Cd1 N1 Rh1 Sr2 in P4/mmm, -1% uniaxial deformation along [001]; DFT (r2SCAN); average transverse strain 0.323 %
BP (boron phosphide) in P63/mmc, +1.5% biaxial strain parallel to (0001), zero out-of-plane strain; DFT (r2SCAN); direction-averaged hole mass mh (harmonic mean) 0.392 m₀